Relaxed structures from a DFT study of a neutral N atom on Sb's site in clean GaSb(110)

They can include metastable forms and reference structures, such as a clean host or a free molecule. Learned potentials proposed many of the starting structures, and made any amorphous part.

A slab (Ga54H12NSb53), relaxed in r2SCAN+rVV10 with the first 24 atoms held:
120
Lattice="12.9505 0 0 0 12.2098 0 0 0 32.5" pbc="T T F"
H 2.158 3.586 6
H 6.475 3.586 6
H 10.792 3.586 6
H 2.158 9.691 6
H 6.475 9.691 6
H 10.792 9.691 6
H 0 0.906 6.122
H 4.317 0.906 6.122
H 8.634 0.906 6.122
H 0 7.011 6.122
H 4.317 7.011 6.122
H 8.634 7.011 6.122
Ga 0 0 7.404
Ga 4.317 0 7.404
Ga 8.634 0 7.404
Sb 2.158 4.579 7.404
Sb 6.475 4.579 7.404
Sb 10.792 4.579 7.404
Ga 0 6.105 7.404
Ga 4.317 6.105 7.404
Ga 8.634 6.105 7.404
Sb 2.158 10.684 7.404
Sb 6.475 10.684 7.404
Sb 10.792 10.684 7.404
Ga 2.158 2.963 9.502
Ga 6.476 2.964 9.507
Ga 10.791 2.964 9.507
Ga 2.158 9.071 9.507
Ga 6.476 9.071 9.508
Ga 10.791 9.071 9.508
Sb -0.001 1.44 9.584
Sb 4.317 1.44 9.584
Sb 8.634 1.439 9.585
Sb -0.001 7.547 9.583
Sb 4.317 7.547 9.583
Sb 8.634 7.545 9.585
Sb 2.158 4.486 11.671
Sb 6.476 4.485 11.681
Sb 10.791 4.484 11.681
Ga 4.318 6.01 11.721
Ga 8.634 6.01 11.725
Ga 12.949 6.01 11.721
Sb 2.158 10.59 11.681
Sb 6.476 10.589 11.685
Sb 10.791 10.589 11.685
Ga 4.319 12.115 11.725
Ga 8.634 12.115 11.727
Ga 12.949 12.115 11.725
Ga 2.158 2.96 13.831
Ga 6.478 2.965 13.85
Ga 10.789 2.965 13.85
Ga 2.158 9.062 13.844
Sb 4.319 1.437 13.869
Sb 8.634 1.435 13.873
Sb 12.948 1.437 13.87
Sb 4.319 7.537 13.868
Sb 8.634 7.538 13.873
Sb 12.948 7.537 13.868
Ga 6.476 9.065 13.853
Ga 10.791 9.065 13.853
Sb 2.159 4.484 15.99
Sb 6.484 4.483 16.021
Sb 10.783 4.483 16.021
Ga 4.321 6.005 16.017
Ga 8.634 6.024 16.035
Ga 12.947 6.005 16.018
Sb 2.158 10.59 16.005
Sb 6.479 10.585 16.023
Sb 10.788 10.585 16.023
Ga 4.322 12.108 16.015
Ga 8.634 12.116 16.025
Ga 12.945 12.109 16.016
Ga 2.159 2.943 18.134
Sb 4.327 1.434 18.16
Sb 8.634 1.411 18.193
Sb 12.941 1.434 18.161
Ga 6.484 2.96 18.189
Ga 10.783 2.959 18.189
Sb 4.32 7.547 18.16
Sb 12.948 7.547 18.16
Sb 8.634 7.556 18.192
Ga 2.158 9.068 18.169
Ga 6.469 9.083 18.208
Ga 10.798 9.083 18.208
Sb 2.158 4.46 20.281
Ga 0.02 6.02 20.305
Ga 4.297 6.02 20.305
Ga 8.634 6.003 20.328
Sb 2.159 10.607 20.323
Ga 0.014 12.143 20.331
Ga 4.303 12.143 20.331
Ga 8.634 12.071 20.346
Sb 6.465 4.482 20.352
Sb 10.803 4.482 20.353
Sb 6.446 10.561 20.413
Sb 10.821 10.561 20.413
Sb 0.04 1.495 22.5
Sb 4.276 1.495 22.5
Sb 8.633 1.454 22.475
Ga 6.465 2.975 22.547
Ga 10.802 2.975 22.547
Sb 0.071 7.531 22.494
Sb 4.246 7.531 22.494
Sb 8.634 7.516 22.514
Ga 2.159 9.147 22.527
Ga 2.158 3.129 22.602
Ga 6.451 9.034 22.631
Ga 10.816 9.034 22.632
N 2.159 4.566 23.895
Ga 0.429 5.346 23.965
Ga 3.888 5.345 23.964
Ga 8.633 5.499 24.226
Ga 0.006 11.677 24.159
Ga 4.312 11.677 24.159
Ga 8.634 11.659 24.156
Sb 6.267 4.236 24.866
Sb 11 4.238 24.866
Sb 2.159 10.376 24.905
Sb 6.467 10.391 24.935
Sb 10.801 10.391 24.936

A slab (Ga54H12NSb53), relaxed in r2SCAN+rVV10 with the first 24 atoms held:
120
Lattice="12.9505 0 0 0 12.2098 0 0 0 32.5" pbc="T T F"
H 2.158 3.586 6
H 6.475 3.586 6
H 10.792 3.586 6
H 2.158 9.691 6
H 6.475 9.691 6
H 10.792 9.691 6
H 0 0.906 6.122
H 4.317 0.906 6.122
H 8.634 0.906 6.122
H 0 7.011 6.122
H 4.317 7.011 6.122
H 8.634 7.011 6.122
Ga 0 0 7.404
Ga 4.317 0 7.404
Ga 8.634 0 7.404
Sb 2.158 4.579 7.404
Sb 6.475 4.579 7.404
Sb 10.792 4.579 7.404
Ga 0 6.105 7.404
Ga 4.317 6.105 7.404
Ga 8.634 6.105 7.404
Sb 2.158 10.684 7.404
Sb 6.475 10.684 7.404
Sb 10.792 10.684 7.404
Ga 2.158 2.966 9.508
Ga 6.475 2.966 9.507
Ga 10.792 2.963 9.507
Ga 2.159 9.067 9.501
Ga 6.474 9.067 9.501
Ga 10.792 9.071 9.506
Sb 0.001 1.439 9.587
Sb 4.317 1.441 9.583
Sb 8.632 1.439 9.587
Sb -0.001 7.546 9.581
Sb 4.317 7.541 9.591
Sb 8.635 7.546 9.581
Sb 2.156 4.49 11.68
Sb 6.478 4.49 11.68
Sb 10.792 4.482 11.682
Ga 4.317 6.012 11.742
Ga 8.639 6.013 11.72
Ga 12.945 6.013 11.72
Sb 2.158 10.584 11.672
Sb 6.476 10.584 11.672
Sb 10.792 10.594 11.679
Ga 0.003 12.115 11.731
Ga 4.317 12.11 11.719
Ga 8.631 12.115 11.731
Ga 2.158 2.961 13.841
Ga 6.476 2.961 13.841
Ga 2.154 9.054 13.831
Ga 6.48 9.054 13.831
Sb 0 1.437 13.879
Sb 4.317 1.437 13.858
Sb 8.634 1.437 13.879
Ga 10.792 2.961 13.851
Sb 4.317 7.535 13.901
Sb 8.648 7.538 13.867
Sb 12.936 7.538 13.867
Ga 10.792 9.088 13.855
Sb 10.792 4.436 16.047
Sb 2.149 4.486 16.006
Sb 6.484 4.486 16.006
Ga 8.653 5.999 16.012
Ga 12.931 5.999 16.012
Sb 2.154 10.595 15.975
Sb 6.48 10.595 15.975
Sb 10.792 10.616 16.026
Ga 0.014 12.136 16.047
Ga 4.317 12.115 16.004
Ga 8.62 12.136 16.047
Ga 4.317 5.99 16.06
Sb 4.317 1.453 18.144
Ga 2.15 9.074 18.124
Ga 6.484 9.074 18.124
Sb 0.066 1.426 18.233
Sb 8.568 1.427 18.233
Ga 10.792 2.879 18.221
Ga 2.2 3.025 18.207
Ga 6.434 3.025 18.207
Sb 8.639 7.528 18.154
Sb 12.945 7.528 18.154
Sb 4.317 7.57 18.196
Ga 10.792 9.069 18.175
Ga 8.652 5.952 20.279
Ga 12.932 5.952 20.279
Sb 2.238 10.497 20.335
Sb 6.396 10.497 20.335
Sb 10.792 10.626 20.322
Ga 4.317 12.131 20.282
Sb 10.792 4.398 20.371
Sb 2.231 4.566 20.381
Sb 6.402 4.566 20.381
Ga 0.066 12.078 20.394
Ga 8.568 12.078 20.394
Ga 4.317 6.325 20.54
N 4.317 7.562 22.19
Sb 0.095 7.584 22.342
Sb 8.538 7.584 22.342
Ga 2.622 8.739 22.355
Ga 6.012 8.739 22.355
Sb 4.317 1.458 22.472
Ga 10.792 9.084 22.462
Sb 0.061 1.439 22.558
Sb 8.572 1.439 22.558
Ga 10.792 2.923 22.619
Ga 2.194 3.062 22.582
Ga 6.439 3.062 22.582
Ga 4.317 6.128 23.547
Ga 8.662 5.619 24.03
Ga 12.922 5.62 24.03
Ga 0.059 11.447 24.014
Ga 8.575 11.447 24.014
Ga 4.318 11.56 24.028
Sb 2.342 4.712 24.685
Sb 6.291 4.711 24.685
Sb 2.268 10.093 24.674
Sb 6.367 10.092 24.674
Sb 10.792 10.283 24.835
Sb 10.792 4.339 24.889

A slab (Ga54H12NSb53), relaxed in r2SCAN+rVV10 with the first 24 atoms held:
120
Lattice="12.9505 0 0 0 12.2098 0 0 0 32.5" pbc="T T F"
H 2.158 3.586 6
H 6.475 3.586 6
H 10.792 3.586 6
H 2.158 9.691 6
H 6.475 9.691 6
H 10.792 9.691 6
H 0 0.906 6.122
H 4.317 0.906 6.122
H 8.634 0.906 6.122
H 0 7.011 6.122
H 4.317 7.011 6.122
H 8.634 7.011 6.122
Ga 0 0 7.404
Ga 4.317 0 7.404
Ga 8.634 0 7.404
Sb 2.158 4.579 7.404
Sb 6.475 4.579 7.404
Sb 10.792 4.579 7.404
Ga 0 6.105 7.404
Ga 4.317 6.105 7.404
Ga 8.634 6.105 7.404
Sb 2.158 10.684 7.404
Sb 6.475 10.684 7.404
Sb 10.792 10.684 7.404
Ga 2.158 2.975 9.529
Ga 6.479 2.97 9.508
Ga 10.788 2.97 9.508
Ga 2.158 9.063 9.501
Ga 6.472 9.067 9.505
Ga 10.795 9.067 9.505
Sb 0 1.448 9.581
Sb 4.317 1.448 9.581
Sb 8.634 1.442 9.583
Sb 0.001 7.538 9.583
Sb 4.316 7.538 9.583
Sb 8.634 7.547 9.581
Sb 2.158 4.478 11.732
Sb 6.487 4.483 11.687
Sb 10.781 4.484 11.687
Ga 4.319 6.001 11.722
Ga 8.634 6.031 11.731
Ga 12.949 6.001 11.722
Sb 2.158 10.591 11.666
Sb 6.472 10.592 11.675
Sb 10.795 10.592 11.675
Ga 0.003 12.115 11.711
Ga 4.314 12.115 11.711
Ga 8.634 12.111 11.717
Ga 6.488 2.945 13.847
Ga 10.779 2.945 13.847
Sb 0.001 7.548 13.849
Sb 4.316 7.548 13.849
Ga 2.158 9.074 13.831
Sb 4.32 1.434 13.857
Sb 8.633 1.391 13.887
Sb 12.947 1.434 13.858
Ga 2.158 2.946 13.922
Sb 8.633 7.574 13.875
Ga 6.458 9.093 13.856
Ga 10.809 9.093 13.856
Sb 6.468 4.473 15.999
Sb 10.799 4.473 15.999
Ga 0.011 6.002 15.975
Ga 4.306 6.002 15.975
Ga 8.634 5.983 15.979
Sb 2.158 10.598 15.999
Ga 8.633 12.045 16.042
Ga 0.047 12.18 16.042
Ga 4.27 12.18 16.042
Sb 2.158 4.483 16.115
Sb 6.413 10.582 16.053
Sb 10.854 10.582 16.053
Sb 8.634 1.429 18.138
Sb 8.634 7.517 18.116
Ga 2.158 9.046 18.137
Sb 4.236 1.55 18.195
Sb 0.08 1.55 18.195
Ga 6.472 2.949 18.172
Ga 10.795 2.949 18.172
Sb 0.079 7.425 18.179
Sb 4.238 7.425 18.179
Ga 6.428 8.973 18.18
Ga 10.839 8.973 18.18
Ga 2.158 3.286 18.555
N 2.159 4.509 20.215
Ga 0.446 5.696 20.225
Ga 3.871 5.696 20.225
Ga 4.329 12.098 20.229
Ga 12.938 12.098 20.229
Sb 6.368 4.493 20.304
Sb 10.899 4.493 20.304
Ga 8.634 6.008 20.267
Sb 2.158 10.573 20.297
Sb 6.473 10.558 20.276
Sb 10.795 10.558 20.276
Ga 8.634 12.093 20.267
Ga 2.159 3.334 21.902
Sb 0.079 1.59 22.249
Sb 4.239 1.59 22.249
Sb 0.089 7.46 22.292
Sb 4.227 7.46 22.292
Sb 8.634 1.46 22.407
Sb 8.633 7.549 22.421
Ga 6.411 9.019 22.427
Ga 10.855 9.019 22.427
Ga 6.469 2.994 22.488
Ga 10.799 2.994 22.488
Ga 2.158 9.101 22.524
Ga 4.327 5.549 24.048
Ga 12.941 5.55 24.048
Ga 8.634 11.589 23.987
Ga 0.081 11.798 23.951
Ga 4.233 11.799 23.951
Ga 8.634 5.537 24.097
Sb 2.159 4.145 24.471
Sb 6.372 10.432 24.7
Sb 10.895 10.429 24.703
Sb 2.157 10.464 24.816
Sb 6.466 4.259 24.851
Sb 10.802 4.259 24.851

A slab (Ga54H12NSb53), relaxed in r2SCAN+rVV10 with the first 24 atoms held:
120
Lattice="12.9505 0 0 0 12.2098 0 0 0 32.5" pbc="T T F"
H 2.158 3.586 6
H 6.475 3.586 6
H 10.792 3.586 6
H 2.158 9.691 6
H 6.475 9.691 6
H 10.792 9.691 6
H 0 0.906 6.122
H 4.317 0.906 6.122
H 8.634 0.906 6.122
H 0 7.011 6.122
H 4.317 7.011 6.122
H 8.634 7.011 6.122
Ga 0 0 7.404
Ga 4.317 0 7.404
Ga 8.634 0 7.404
Sb 2.158 4.579 7.404
Sb 6.475 4.579 7.404
Sb 10.792 4.579 7.404
Ga 0 6.105 7.404
Ga 4.317 6.105 7.404
Ga 8.634 6.105 7.404
Sb 2.158 10.684 7.404
Sb 6.475 10.684 7.404
Sb 10.792 10.684 7.404
Ga 2.161 2.965 9.503
Ga 6.472 2.965 9.503
Ga 10.792 2.963 9.501
Ga 2.161 9.06 9.501
Ga 6.473 9.06 9.501
Ga 10.792 9.084 9.514
Sb 0.002 1.445 9.579
Sb 4.317 1.444 9.574
Sb 8.631 1.445 9.579
Sb 4.317 7.531 9.618
Sb 8.641 7.543 9.585
Sb 12.943 7.543 9.585
Sb 10.792 4.443 11.694
Sb 2.156 4.486 11.676
Sb 6.477 4.486 11.676
Ga 8.646 5.995 11.718
Ga 12.938 5.995 11.718
Sb 2.16 10.593 11.661
Sb 6.473 10.592 11.661
Sb 10.792 10.622 11.683
Ga 0.019 12.136 11.727
Ga 4.317 12.118 11.706
Ga 8.614 12.136 11.728
Ga 4.317 5.999 11.793
Sb 4.317 1.441 13.848
Sb 0.006 7.532 13.847
Sb 8.627 7.532 13.847
Ga 10.792 9.045 13.807
Ga 2.17 9.06 13.809
Ga 6.463 9.06 13.809
Sb 0.063 1.423 13.903
Sb 8.57 1.424 13.903
Ga 10.792 2.886 13.858
Ga 2.205 3.024 13.876
Ga 6.428 3.024 13.876
Sb 4.317 7.541 13.969
Sb 10.792 4.464 15.971
Sb 2.239 4.598 16.045
Sb 6.395 4.599 16.045
Ga 8.635 5.988 15.99
Ga 12.949 5.988 15.99
Sb 2.242 10.466 16.035
Sb 6.392 10.466 16.035
Sb 10.792 10.568 15.964
Ga 0.054 12.018 16.015
Ga 8.579 12.018 16.015
Ga 4.317 12.09 15.965
Ga 4.317 6.336 16.395
Sb 0.018 1.415 18.089
Sb 4.317 1.427 18.096
Sb 8.616 1.415 18.089
Ga 10.792 2.921 18.112
Ga 2.16 2.96 18.108
Ga 6.473 2.96 18.108
Sb 0.107 7.548 18.097
N 4.317 7.539 18.066
Sb 8.527 7.548 18.097
Ga 2.605 8.733 18.101
Ga 6.028 8.733 18.101
Ga 10.792 9.053 18.121
Ga 4.317 6.329 19.721
Sb 2.244 4.602 20.165
Sb 6.39 4.602 20.165
Ga 8.636 5.996 20.208
Ga 12.948 5.996 20.208
Sb 2.242 10.444 20.193
Sb 6.392 10.444 20.193
Ga 0.061 12.015 20.161
Ga 8.573 12.015 20.161
Ga 4.317 12.081 20.222
Sb 10.792 4.461 20.254
Sb 10.792 10.563 20.28
Sb 4.317 7.543 22.134
Sb 0.078 1.466 22.266
Sb 4.317 1.455 22.344
Sb 8.556 1.466 22.266
Ga 10.792 2.918 22.408
Ga 2.223 3.08 22.398
Ga 6.411 3.08 22.398
Sb 0 7.552 22.371
Sb 8.633 7.551 22.371
Ga 2.181 9.077 22.471
Ga 6.452 9.077 22.471
Ga 10.792 9.09 22.499
Ga 4.319 5.562 23.881
Ga 8.645 5.522 24.014
Ga 12.939 5.522 24.014
Ga 0.043 11.708 23.995
Ga 4.317 11.673 24.041
Ga 8.59 11.709 23.995
Sb 10.792 4.195 24.761
Sb 2.189 4.3 24.77
Sb 6.446 4.296 24.772
Sb 2.164 10.382 24.799
Sb 6.469 10.382 24.8
Sb 10.792 10.487 24.774

A slab (Ga54H12NSb53), relaxed in r2SCAN+rVV10 with the first 24 atoms held:
120
Lattice="12.9505 0 0 0 12.2098 0 0 0 32.5" pbc="T T F"
H 2.158 3.586 6
H 6.475 3.586 6
H 10.792 3.586 6
H 2.158 9.691 6
H 6.475 9.691 6
H 10.792 9.691 6
H 0 0.906 6.122
H 4.317 0.906 6.122
H 8.634 0.906 6.122
H 0 7.011 6.122
H 4.317 7.011 6.122
H 8.634 7.011 6.122
Ga 0 0 7.404
Ga 4.317 0 7.404
Ga 8.634 0 7.404
Sb 2.158 4.579 7.404
Sb 6.475 4.579 7.404
Sb 10.792 4.579 7.404
Ga 0 6.105 7.404
Ga 4.317 6.105 7.404
Ga 8.634 6.105 7.404
Sb 2.158 10.684 7.404
Sb 6.475 10.684 7.404
Sb 10.792 10.684 7.404
Ga 10.792 2.915 9.497
Ga 2.202 3.016 9.537
Ga 6.431 3.016 9.537
Ga 10.792 9.043 9.478
Ga 2.177 9.057 9.479
Ga 6.456 9.057 9.479
Sb 0.052 1.427 9.605
Sb 4.317 1.442 9.576
Sb 8.582 1.427 9.605
Sb 0.009 7.54 9.573
Sb 4.317 7.531 9.649
Sb 8.624 7.54 9.573
Sb 10.792 4.463 11.638
Sb 10.792 10.577 11.629
Sb 2.234 4.59 11.711
Sb 6.4 4.591 11.711
Ga 8.636 5.984 11.697
Ga 12.948 5.984 11.697
Sb 2.242 10.466 11.707
Sb 6.392 10.466 11.707
Ga 0.055 12.026 11.716
Ga 8.579 12.026 11.716
Ga 4.317 12.089 11.683
Ga 4.317 6.319 12.075
Sb 0.02 1.415 13.793
Sb 4.317 1.428 13.806
Sb 8.614 1.415 13.793
Ga 10.792 2.917 13.776
Ga 2.161 2.96 13.778
Ga 6.472 2.96 13.778
Sb 0.108 7.545 13.795
N 4.317 7.524 13.754
Sb 8.526 7.545 13.795
Ga 2.607 8.724 13.766
Ga 6.027 8.724 13.766
Ga 10.792 9.047 13.773
Ga 4.317 6.33 15.438
Sb 2.24 4.602 15.834
Sb 6.394 4.602 15.834
Sb 2.244 10.454 15.841
Sb 6.389 10.454 15.842
Sb 10.792 4.466 15.913
Ga -0.001 5.989 15.901
Ga 8.635 5.989 15.901
Sb 10.792 10.564 15.925
Ga 0.057 12.01 15.862
Ga 8.577 12.01 15.862
Ga 4.317 12.081 15.929
Sb 4.317 7.536 17.869
Sb 0.064 1.422 17.97
Sb 4.317 1.438 18.041
Sb 8.569 1.422 17.97
Ga 10.792 2.884 18.024
Ga 2.206 3.021 18.004
Ga 6.428 3.021 18.004
Sb 0.006 7.53 18.045
Sb 8.628 7.53 18.045
Ga 10.792 9.046 18.089
Ga 2.172 9.056 18.074
Ga 6.461 9.056 18.074
Ga 4.317 5.979 20.032
Sb 10.792 4.418 20.207
Sb 2.156 4.464 20.215
Sb 6.478 4.464 20.215
Ga 8.648 5.983 20.17
Ga 12.936 5.983 20.17
Sb 2.16 10.587 20.225
Sb 6.474 10.587 20.225
Sb 10.792 10.627 20.21
Ga 0.024 12.146 20.156
Ga 4.317 12.122 20.193
Ga 8.61 12.146 20.156
Sb 4.317 7.554 22.193
Sb 0.009 1.456 22.333
Sb 8.625 1.457 22.333
Sb 8.649 7.564 22.307
Sb 12.935 7.564 22.307
Sb 4.317 1.448 22.356
Ga 2.16 9.085 22.42
Ga 6.473 9.085 22.42
Ga 10.792 9.131 22.424
Ga 2.167 2.999 22.451
Ga 6.467 2.999 22.451
Ga 10.792 2.986 22.453
Ga 4.317 5.592 23.938
Ga 8.644 5.579 24.006
Ga 12.942 5.578 24.006
Ga 4.317 11.639 24.021
Ga 0.01 11.653 24.01
Ga 8.623 11.654 24.01
Sb 2.17 4.322 24.77
Sb 6.465 4.323 24.77
Sb 10.793 4.286 24.787
Sb 2.159 10.346 24.776
Sb 6.474 10.346 24.776
Sb 10.792 10.385 24.783
